Computed values

- antiperovskite La3AlN: a learned potential, quasi-harmonic to first order, on a structure that the potential relaxed and DFT didn't average linear thermal expansion coefficient at 300 K (machine-learning potential) 6.4 10⁻⁶/K, average linear CTE (300–1000 K, MLIP) 6.9 10⁻⁶/K, thermodynamic Grüneisen parameter at 300 K computed with a machine-learned interatomic potential 0.97, thermal pressure coefficient at 300 K from a machine-learning potential 1.44 MPa/K, MLIP-predicted coefficient of thermal expansion α_a at 300 K 6.4 10⁻⁶/K, α_b (300 K, MLIP) 6.4 10⁻⁶/K